| Crystal | Case | Method | Remark | Most stable charge state from the valence-band maximum to the conduction-band minimum of bixbyite In2O3 [e] |
|---|---|---|---|---|
| an O vacancy with added F near the interface of amorphous Al2O3 on bixbyite In2O3(001) | 0.0 Å into the amorphous Al2O3 from interface 2 | HISS | one site in one model; shallow levels aren't counted | 1 |